Calculated properties

HSE run on C4Si in R-3m, (10-11) surface, 7.1 Å film finished: work function = 5.5 eV
PBE+D3(BJ) run on 3R-NbSe₂, 2D sheet, 3L finished: cleavage energy = 0.6 J/m²